First-principles data

| crystal | space group | method | result |
|---|---|---|---|
| Rb2GeBr5Cl | I4mm, tetragonal | r2SCAN+rVV10 | shortest Ge–Cl bond length 2.31 Å; shortest Ge–Br bond length 2.49 Å; shortest Rb–Br bond length 3.64 Å |
| ZnAu2Ti | P4/mmm, tetragonal | r2SCAN meta-GGA | shortest Au–Zn bond length 2.73 Å; shortest Ti–Au bond length 2.83 Å |